DFT results

| Formula | Space group | System | Method | Result |
|---|---|---|---|---|
| hexagonal NbWS₂Se₂ | #187 | antimony incorporated on the niobium sublattice (Sb(Nb)), 1 in 4 | PBE+D3(BJ) | substitution energy 3.89 eV |
| triclinic Hg₂Mg₃Zn₃S₄Se₄ | #1 | - | GGA-PBE | hole eff. mass (directional harmonic avg.) 0.314 m_e; formation energy referenced to the Cm phases of HgZn₃S₂Se₂ and HgMg₃S₂Se₂ 5.240 meV/atom |